beta-silicon nitride, nitrogen-on-silicon antisite, charge -1, C1 symmetry / HSE06 at r2SCAN's lattice (remark: the defect has a further local mode, which wasn't calculated) / average distance between the defect N atom and 2 neighboring N atoms: 1.323 Å